Q: What does PBEsol give for the (11-20) surface of RuRh2Co (R-3m) (6.6 Å film)?
A: The mean nearest-neighbor separation is 2.486 Å, the separation of the film's two opposite outermost atomic planes is 5.110 Å and the smallest interatomic separation is 2.338 Å.

Q: What does r²SCAN give for the (0001) surface of Ag8Cu (P-31m) (13.9 Å film)?
A: The mean nearest-neighbor separation is 2.822 Å, the separation of the film's two opposite outermost atomic planes is 11.58 Å and the smallest interatomic separation is 2.814 Å.

Task: estimate the r²SCAN result for Zn₄Au₅Hf(110) (P4/mmm, #123) (4.4 Å thin film).
Answer: mean nearest-neighbor separation 2.727 Å, separation of the film's two opposite outermost atomic planes 2.584 Å and smallest interatomic separation 2.704 Å

Q: What does r²SCAN give for CdAuRbS₂(001) (Pcca, #54) (7.0 Å thin film)?
A: The mean nearest-neighbor separation is 2.528 Å, the separation of the film's two opposite outermost atomic planes is 6.475 Å and the smallest interatomic separation is 2.323 Å.